Compound; System; Functional; Remark; Result
bare RuAl(110) surface; "Cl atom (in Cl3Hf; bonded to Hf; Cl-Hf 2.38 Å) of reacted HfCl4 (split into Cl3Hf (on Al and Ru) and Cl (on Al and Ru)), surface coverage 1.00 nm⁻²"; RPBE ΔSCF on r²SCAN+rVV10 geometries; "not checked against measurements; other products may be lower"; Cl 2p3/2 BE shift (after adding the work function of the surface without adsorbates, reference: Cl attached to Hf in HfCl₄ vapor) -2.79 eV
free-standing monolayer 1T-PtSe2 with one Se vacancy in the upper face; 47-atom periodic supercell; r²SCAN+rVV10; -; "highest filled level relative to the vacuum (upper face) -5.75 eV; lowest empty level relative to the vacuum (upper face) -4.65 eV"
gaseous TiCpMe⁻; quartet, anion of: (cyclopentadienyl)(methyl)titanium; B2GP-PLYP-D3(BJ)//ωB97X-D3(BJ); "the doublet is spin-contaminated, so the true gap may differ much; a ground state's spin is unsure; more diffuse functions might bind the anion more"; ΔEel(quartet → doublet) 0.19 eV
clean amorphous InGaZnO₄; "surface Zn atom (bonded to 4 O; 1.7 Å below the adsorbate-free surface's top heavy atom) beside reacted ZnMe2 (split into CH3Zn (on O) and CH3 (on In)), surface coverage 0.86 nm⁻²"; HSE06 ΔSCF on r²SCAN+rVV10 geometries; "its lab check passed, but had no case like this; one small patch, and a learned potential made the glass; its calibration, in a metal, may not carry over; other products may be lower"; Zn 2p3/2 BE (vs. E_vac of the adsorbate-free surface, one-point calibration to experiment) 1027.65 eV
SiO₂(101) surface (α-cristobalite) bearing 4.9 OH/nm² as single silanols; "reaction O-WF5* + H2O2 → O-WF4(OOH)* + HF (co-reactant's ligand exchange; following O-H* + WF6 → O-WF5* + HF; the grafted W is bonded to one O of the surface), A = 1.63 nm² per surface cell"; r²SCAN+rVV10; -; "product-state bond length of the newly formed W–O bond 1.90 Å; product-state bond length of the newly formed H–O bond 0.96 Å"
clean Mo(110) surface; "Si atom (in SiH2; bonded to 2 H, and to 4 Mo of the surface) of the adsorbed product of the step SiH2Cl* → SiH2* + Cl* (earlier: SiH2Cl2 dissociates at its bond to Cl), surface coverage 0.89 nm⁻²"; PBEsol ΔSCF on r²SCAN+rVV10 geometries; "not checked against measurements; the product may have lower forms"; Si 2p3/2 core-level shift relative to Si bonded to 2 H and 2 Cl in gas-phase SiH₂Cl₂ after adding the work function of the adsorbate-free surface -4.71 eV
H⁻ production by DEA to gas-phase SiHFBr₂ with SiFBr₂ as the neutral fragment; -; CCSD(T)//ωB97X-D3(BJ); not checked against measurements; thermochemical threshold at 0 K 3.20 eV
reaction 3 Al(CH3CH(CH2)CH3)3(g) + TaCp(CO)4(g) → Al3Ta(s) + CpH(g) + 4 CH3CH(CH3)CH3(g) + 5 CH3C(CH2)CH3(g) + 4 CO(g); -; RPBE//rev-vdW-DF2; this method missed its lab check, putting depositions too far uphill; "electronic reaction energy ΔEr 1.02 eV; ΔrG at 200 °C, pi = 1 bar for every gas -6.54 eV; ΔrG at 300 °C, pi = 1 bar for every gas -8.00 eV; ΔrG at 400 °C, pi = 1 bar for every gas -9.44 eV"
Ga-Zn-O in the amorphous phase (Ga:Zn at. ratio 5:1); O atom (neighbours Ga at 1.86 Å (which has 4 O), Ga at 1.87 Å (5 O), Ga at 1.87 Å (5 O)), pristine, quenched model 1; HSE06 ΔSCF on r²SCAN geometries; "not checked against measurements; a learned potential made the glass"; ΔEB(O 1s) with respect to the pristine-film O average 0.63 eV
dissociation of adsorbed Al(CH₃CH(CH₂)CH₃)F₂ into adsorbed Al(CH₃CH(CH₂)CH₃)F and F on Al/Ir-terminated IrAl(110); -; rev-vdW-DF2; this method missed its lab check; "reaction barrier measured from the adsorbed reactant 0.77 eV; energy of the activated complex relative to the reactant in the gas phase -1.44 eV"
gas-phase oxidative addition of CH₃CH₂I to Ir(acac) to give Ir(C₂H₅)(acac)I; acac: acetylacetonate; ωB97X-D3(BJ); -; Hirshfeld charge on Ir in the product 0.20 e
bare Ru(0001); "reaction [C6H17N2Si]* + MoO2Cl2 → Cl* + [C6H17N2Si]MoO2Cl* at a full inhibitor layer of bis(dimethylamino)dimethylsilane (bound by SiMe2(NMe2)2 → SiC6H17N2* + ½ H2; 1.9 per nm²), 1.57 nm² cell"; optB88-vdW//r²SCAN+rVV10; "not checked against measurements; from a constrained structure, not a true saddle; the adsorbed precursor is ionized, so this holds only at about one per cell"; activation energy from the adsorbed state 1.12 eV
the reaction Mo(NH3)(PF3)* → Mo(PF3)* + NH3* on Mo/N-terminated β-Mo2N(001); -; r²SCAN+rVV10//rev-vdW-DF2; the same calculation in rev-vdW-DF2 missed its lab check; reaction barrier measured from the adsorbed reactant 0.50 eV
graphite (0001); one impact of a neutral 36 eV Ar atom, incident along the normal, on a line that passes 0.08 Å from C at the top and 1.36 Å from C at the top, slab at 0 K; r²SCAN molecular dynamics; "not checked against measurements; one trajectory, not a mean"; "outgoing kinetic energy of the scattered argon projectile 9.24 eV; E_f/Ei of the scattered Ar 25.7 %; polar exit angle θf of scattered Ar, measured from the normal 1 degrees; angle between the incident and final velocities of the scattered Ar 179 degrees"
amorphous In-Ga-Zn oxide (In:Ga:Zn = 1:3:2); "Ga atom (bonded to 5 O; to 4 O without the defect; 3.57 Å from the defect) at an O vacancy holding one H (charge -1; as H on metal; the missing O was bonded to 1 In, 1 Ga and 2 Zn; nearest metals Ga at 1.5 Å, Zn at 1.9 Å, Zn at 2.6 Å, In at 2.7 Å and Ga at 3.6 Å)"; r2SCAN; "not checked against measurements; a learned potential made the glass; it may ionize in a larger cell; metals trap two of the electrons, and in HSE06 such forms are almost never as stable as charge +1; without the cell's charged background, about 0.2 eV higher per unit of positive charge; with the core hole its sign may differ"; "initial-state ΔBE(Ga 1s) vs. the Ga mean in the defect-free film 0.25 eV; initial-state gallium 1s core-electron binding energy minus that of the same atom without the defect -0.45 eV"
the gas-phase reaction InMe2(NHEt) → InMe2(NH2) + C2H4; -; transition-state theory on r²SCAN-D4//PBE0-D3(BJ); not checked against measurements; "log10[k∞(200 °C)/s⁻¹] -14.3; log10[k∞(300 °C)/s⁻¹] -9.5; log10[k∞(400 °C)/s⁻¹] -6.1"